When HCl adsorbed on Si-terminated CoSi2(111) is calculated with rev-vdW-DF2, the ΔE_ZPE,ads is 0.02 eV, the q_ads (Bader) is -0.08 e, the adsorption-induced work function shift Δφ for a surface area of 1.12 nm² per adsorbate is 0.40 eV and the largest harmonic frequency of the adsorbed species is 2504 1/cm. We ran rev-vdW-DF2 on SiH3OCH3 on Si-terminated NbSi2(10-12) (remark: some starts fell apart, so it may be short-lived) and found that its ΔE_ZPE,ads is 0 eV, its q_ads (Bader) is -0.81 e, its adsorption-induced work function shift Δφ for a surface area of 1.53 nm² per adsorbate is -0.62 eV and its largest harmonic frequency of the adsorbed species is 3048 1/cm.